Computed values

compound & space group & system & experiment & theory & remark & result \\
\hline
MnCu2Ga & Fm-3m & (110) surface, 8.3 Å film & - & DFT (r2SCAN) & - & E_vac − E_F 4.56 eV \\
lead titanium oxide PbTiO3 & P2_1/m & - & PbTiO3 (distorted CaTiO3 type, P4mm): formation enthalpy -286.5 kcal/mol (298 K) & DFT (r2SCAN) & doubtful: it includes the strain energy of another functional's geometry & formation energy per atom -2.46 eV atom⁻¹ \\
delafossite AgAlO2 & R-3m & substitutional Nb on the Al site, 1 in 13 & - & DFT-PBEsol & - & substitutional energy 3.20 eV \\
rubidium lead zinc fluoride Rb2PbZnF6 & Fm-3m & substitutional Cl on the F site, 1 in 24 & - & DFT (r2SCAN) & - & substitutional energy 2.22 eV \\
lithium silver ruthenium oxide LiAg3Ru2O6 & C2/m & - & - & r2SCAN+rVV10 & - & magnetic moment per atom 0.33 μB/atom \\
rubidium potassium fluoride Rb4KF5 & Immm & neutral F self-interstitial, 30-atom cell, from the pure elements & - & DFT-PBEsol & - & formation energy 0.42 eV \\
ScZrRuFe & F-43m & Ta substituting for Zr, 1 in 8 & - & hybrid DFT (HSE06) & doubtful & density of states within about 0.4 eV of the Fermi energy 0.363 states/eV per atom \\
NbSnS3Se & P3m1 & substitutional Bi on the Sn site (next to 6 S), 1 in 6 & - & r2SCAN+rVV10 & - & substitutional energy 1.64 eV \\